When Cs2PdBi2 (Cmcm) is calculated with r2SCAN+rVV10, the elastic shear modulus is 8.2 GPa, the elastic modulus is 21.2 GPa, the ν is 0.29, the theoretical density is 6.58 g/cc, the bulk modulus (K) is 16.5 GPa and the A^U is 0.58.

Experiment gives K2Te (Fm-3m) a density of 2.52 g/cm³ (fluorite, pycnometric). When antifluorite K2Te is calculated with r2SCAN+rVV10, the elastic shear modulus is 7.0 GPa, the elastic modulus is 18.1 GPa, the ν is 0.30, the theoretical density is 2.55 g/cc, the bulk modulus (K) is 15.1 GPa and the A^U is 0.01.

When Hf3FeRu2 (P4/mmm) is calculated with DFT-r2SCAN, the elastic shear modulus is 101 GPa, the elastic modulus is 257 GPa, the ν is 0.28, the theoretical density is 13.4 g/cc, the bulk modulus (K) is 192 GPa and the A^U is 0.40.

When SrTiTeO6 (P-31c) is calculated with DFT-r2SCAN, the elastic shear modulus is 47.4 GPa, the elastic modulus is 123 GPa, the ν is 0.30, the theoretical density is 4.76 g/cc, the bulk modulus (K) is 92.8 GPa and the A^U is 1.2.